DFT results

Compound  Symmetry  System  Functional  Remark  Result
(001)-oriented NbNi$_{4}$P$_{2}$ surface  P4$_{2}$/mnm, #136  film thickness 7.0 Å  SOGGA  -  density of states within about 0.2 eV of the Fermi level 0.791 states/eV per atom
(100)-oriented SrLa$_{7}$ surface  Immm, #71  film thickness 9.2 Å  PBEsol  -  density of states within about 0.2 eV of the Fermi level 1.724 states/eV per atom
MgYAu$_{4}$Zn$_{2}$  -  film with its surfaces parallel to the (11$\bar{2}$0) planes, thickness ~9 Å, Cd replacing the outermost Au atoms  HSE06  -  density of states within about 0.2 eV of the Fermi level 0.323 states/eV per atom
MnSn  P6/mmm  -  HSE06  -  density of states within about 0.2 eV of the Fermi level 0.378 states/eV per atom; spin polarisation near the Fermi level -17.15 %; largest spin moment on one atom 3.868 μB
(10$\bar{1}$0)-oriented Ti$_{3}$TaSn$_{2}$ surface  P$\bar{3}$m1, #164  film thickness 4.0 Å  r2SCAN+SOC  -  density of states within about 0.2 eV of the Fermi level 1.576 states/eV per atom
(101)-oriented Mn$_{2}$Co$_{4}$Ga$_{2}$C surface  I4/mmm, #139  film thickness 4.2 Å  HSE06  -  density of states within about 0.2 eV of the Fermi level 0.260 states/eV per atom; spin polarisation near the Fermi level 14.59 %; largest spin moment on one atom 3.563 μB
CoPtSe$_{4}$  P2/m, #10  -  r2SCAN+rVV10  -  density of states within about 0.2 eV of the Fermi level 0.285 states/eV per atom
(001)-oriented Pt$_{2}$NiCu$_{3}$ surface  I4$_{1}$/amd, #141  film thickness 5.5 Å  r2SCAN+rVV10  doubtful: the cells may be in different spin or electronic states, so their differences needn't come from the stated change  density of states within about 0.2 eV of the Fermi level 0.707 states/eV per atom
Sc4Rh2CuZn  R-3m  (10-10) surface, 3.9 Å film  r2SCAN  -  density of states within about 0.2 eV of the Fermi level 0.834 states/eV per atom
Sr3Pt4Ge2  C2/m  (001) surface, 8.5 Å film  HSEsol  -  density of states within about 0.2 eV of the Fermi level 0.396 states/eV per atom
(100)-oriented cobalt digermanide surface  C2/m, #12  film thickness 7.2 Å  HSE06  -  density of states within about 0.2 eV of the Fermi level 0.338 states/eV per atom
(11$\bar{2}$0)-oriented Mg$_{4}$IrPdIn$_{2}$ surface  P$\bar{6}$m2, #187  film thickness 11.5 Å  HSE06  -  density of states within about 0.2 eV of the Fermi level 0.482 states/eV per atom